Task: estimate the r²SCAN result for Ta₄CoP [P4/mcc, No. 124].
Answer: density of states within about 0.4 eV of the Fermi level 0.645 states/eV per atom

Q: What does SG4 give for a Ti-for-Hf substitution in Hf₂PdSi₂ [P4/mbm, No. 127] (site fraction 1/12)?
A: The density of states within about 0.4 eV of the Fermi level is 0.365 states/eV per atom.

Task: estimate the HSE06 result for a neutral Pt vacancy defect in Pt₂B [Fddd, No. 70] (calculated in a cell of 24 atoms).
Answer: density of states within about 0.4 eV of the Fermi level 0.215 states/eV per atom

Q: What does r²SCAN give for a Cd-for-Ga substitution (site 2 of 5) in Ba₂CuGa₇ [Cmm2, No. 35] (site fraction 1/21) (remark: doubtful)?
A: The density of states within about 0.4 eV of the Fermi level is 0.343 states/eV per atom.

Task: estimate the HSE06 result for a neutral Al vacancy defect in TiNbAl₂ [P4/mmm, No. 123] (calculated in a cell of 32 atoms).
Answer: density of states within about 0.4 eV of the Fermi level 0.477 states/eV per atom

Task: estimate the r²SCAN result for A15 V3Sn [Pm-3n].
Answer: density of states within about 0.4 eV of the Fermi level 1.275 states/eV per atom

Q: What does optPBE-vdW give for a neutral Cu vacancy defect in HfPd₅Cu₂ [C2/m, No. 12] (calculated in a cell of 32 atoms)?
A: The density of states within about 0.4 eV of the Fermi level is 0.291 states/eV per atom.

Task: estimate the rev-vdW-DF2 result for a Lu-for-Pt substitution in fluorite-type PtSn₂ [Fm-3m, No. 225] (site fraction 1/8).
Answer: density of states within about 0.4 eV of the Fermi level 0.398 states/eV per atom

Q: What does LDA give for a neutral C vacancy defect in dimolybdenum carbide [Pnnm, No. 58] (calculated in a cell of 24 atoms) (remark: doubtful: the average over energy may be far from the value at the Fermi level itself, and can even change the other way)?
A: The density of states within about 0.4 eV of the Fermi level is 0.593 states/eV per atom.

Task: estimate the TASK result for a neutral Al vacancy defect in TaRh₂Al [I4/mmm, No. 139] (calculated in a cell of 32 atoms).
Answer: density of states within about 0.4 eV of the Fermi level 0.339 states/eV per atom

Q: What does optB88-vdW give for Hf6VAs2 [P31m]?
A: The density of states within about 0.4 eV of the Fermi level is 0.760 states/eV per atom.

Q: What does r²SCAN give for P substituting for B in Rh6BSn4 [P63/mmc] (1 in 4)?
A: The density of states within about 0.4 eV of the Fermi level is 0.274 states/eV per atom.

Task: estimate the PBEsol result for YTi₂Co₂ [I4/mmm, No. 139].
Answer: density of states within about 0.4 eV of the Fermi level 0.848 states/eV per atom

Q: What does MS-PBEl give for a Mo-for-Zr substitution in ZrNi₂Si₂ [I4/mmm, No. 139] (site fraction 1/5)?
A: The density of states within about 0.4 eV of the Fermi level is 0.565 states/eV per atom.

Q: What does r²SCAN give for a neutral O interstitial defect in Sc₂MnPt₉ [P4/mmm, No. 123] (calculated in a cell of 24 atoms)?
A: The density of states within about 0.4 eV of the Fermi level is 0.615 states/eV per atom, the spin polarisation near the Fermi level is 7.64 %, the net spin moment of the cell is 9.376 μB and the largest spin moment on one atom is 4.055 μB.

Q: What does r²SCAN give for Y₄PdGa₁₂ [Im-3m, No. 229] (remark: doubtful)?
A: The density of states within about 0.4 eV of the Fermi level is 0.234 states/eV per atom.

Task: estimate the PBEsol result for a Zn-for-Cu substitution in RbUCuS₃ [Cmcm, No. 63] (site fraction 1/6).
Answer: density of states within about 0.4 eV of the Fermi level 0.996 states/eV per atom, spin polarisation near the Fermi level 97.13 %, net spin moment of the cell 13 μB and largest spin moment on one atom 1.890 μB

Task: estimate the r²SCAN result for a Bi-for-Fe substitution in L12 Fe₃Ge (Bi doping level: 8.33%).
Answer: density of states within about 0.4 eV of the Fermi level 0.547 states/eV per atom, spin polarisation near the Fermi level -39.03 %, net spin moment of the cell 30.15 μB and largest spin moment on one atom 2.866 μB

Task: estimate the PBEsol result for a neutral Nb vacancy (site 2 of 3) in Nb5C2 [P-1] (28-atom cell).
Answer: density of states within about 0.4 eV of the Fermi level 0.674 states/eV per atom

Task: estimate the optB88-vdW result for a neutral Ge vacancy defect (5-fold site) in YPt₂Ge₂ [P4/nmm, No. 129] (calculated in a cell of 30 atoms).
Answer: density of states within about 0.4 eV of the Fermi level 0.517 states/eV per atom

Task: estimate the HSE06 result for a Cd-for-Mg substitution (next to 4 Hf and 8 In) in Mg₃HfIn₄ [C2/m, No. 12] (site fraction 1/12).
Answer: density of states within about 0.4 eV of the Fermi level 0.402 states/eV per atom

Task: estimate the OFR2 result for Hf₆SiBi₂ [P31m, No. 157].
Answer: density of states within about 0.4 eV of the Fermi level 0.576 states/eV per atom

Q: What does LDA give for AgSnGeSe₄ [C2, No. 5]?
A: The density of states within about 0.4 eV of the Fermi level is 0.362 states/eV per atom.

Q: What does HSE06+D3(BJ) give for a neutral Cl self-interstitial in ScHCl [R-3m, No. 166] (calculated in a cell of 24 atoms)?
A: The density of states within about 0.4 eV of the Fermi level is 0.254 states/eV per atom.